Ba<sub>2</sub>PdSe [R-3m, no. 166], (11-20) face, t<sub>film</sub> = 4.6 Å by mBEEF (remark: doubtful: it includes the strain energy of another functional's geometry) => surface energy 0.43 J/m²
ordered AlP<sub>0.8</sub>Sb<sub>0.2</sub> [I-4, no. 82], (100) face, t<sub>film</sub> = 17.7 Å by HSE06 hybrid DFT => surface energy 1.43 J/m²
L12 ZrPt3 [Pm-3m], (111) surface, 6.9 Å film by HSE06 hybrid DFT (remark: doubtful: it includes the strain energy of another functional's geometry) => surface energy 2.02 J/m²
Ag<sub>5</sub>Sn [C2/m, no. 12], (100) face, t<sub>film</sub> = 9.5 Å by HSE06 hybrid DFT (remark: doubtful: it includes the strain energy of another functional's geometry) => surface energy 0.68 J/m²
BaPd<sub>4</sub>Ge<sub>4</sub> [I4/m, no. 87], (001) face, t<sub>film</sub> = 9.5 Å by r2SCAN meta-GGA => surface energy 0.72 J/m²
Sr<sub>3</sub>Ni<sub>3</sub>Ga<sub>4</sub> [R3m, no. 160], (11-20) face, t<sub>film</sub> = 15.4 Å by HSE06 hybrid DFT (remark: doubtful: it includes the strain energy of another functional's geometry) => surface energy 1.03 J/m²
V3WRu2 [Cmmm], (010) surface, 6.4 Å film by DFT (PBEsol) => surface energy 3.27 J/m²
LuAgTe<sub>2</sub> [P-3m1, no. 164], (10-10) face, t<sub>film</sub> = 11.1 Å by DFT-LDA (remark: doubtful: it includes the strain energy of another functional's geometry) => surface energy 0.61 J/m²
CoNi<sub>4</sub> [I4/m, no. 87], (101) face, t<sub>film</sub> = 8.8 Å by SevenNet-0 (machine-learned potential) => surface energy 2.19 J/m²
V<sub>3</sub>SiC [Cmcm, no. 63], (110) face, t<sub>film</sub> = 5.8 Å by HSE06 hybrid DFT (remark: doubtful: it includes the strain energy of another functional's geometry) => surface energy 3.08 J/m²
Y<sub>8</sub>Al [I4/mmm, no. 139], (101) face, t<sub>film</sub> = 8.7 Å by DFT (PBEsol) => surface energy 1.16 J/m²
Rb<sub>2</sub>NaZrOF<sub>5</sub> [I4mm, no. 107], (100) face, t<sub>film</sub> = 12.3 Å by r2SCAN meta-GGA => surface energy 0.39 J/m²
In<sub>4</sub>AlP<sub>4</sub>Sb [Imm2, no. 44], (100) face, t<sub>film</sub> = 8.4 Å by PET-OMat-S (machine-learned potential) => surface energy 0.52 J/m²
Ni<sub>2</sub>AgSi [P4/mmm, no. 123], (110) face, t<sub>film</sub> = 7.7 Å by DFT (PBEsol) => surface energy 1.55 J/m²
pyrite-type PbO2 [Pa-3], (110) surface, 7.6 Å film by HSE12s (remark: doubtful: it includes the strain energy of another functional's geometry) => surface energy 1.13 J/m²
Cu<sub>3</sub>Ge (copper germanide) [I4/mmm, no. 139], (100) face, t<sub>film</sub> = 11.0 Å by PET-MAD-S 1.6 (machine-learned potential) => surface energy 1.31 J/m²